Calculated properties

formula & case & theory & remark & reaction energy between isolated reactants and isolated products [eV] \\
\hline
bare ruthenium(0001) & reaction [C2H5O]* + Ru(PhEt)(Et-chd) → [C2H5O]Ru(PhEt)* + Et-chd (Ru(PhEt)(Et-chd) = (1-ethyl-1,4-cyclohexadiene)(ethylbenzene)ruthenium) at a full inhibitor layer of ethanol (bound by EtOH → C2H5O* + ½ H2; 5.7 per nm²), less one molecule per cell,, supercell area of 1.57 nm² & rev-vdW-DF2//r2SCAN+rVV10 & not checked against measurements; a spectator ligand has slipped on or left its metal & -0.03 \\